Co2ZrGe2 [I4/mmm], -0.8% biaxial strain in the (110) plane; DFT-HSE06; lowest ω_opt(Γ) (< 0 if imaginary) 149.3 cm-1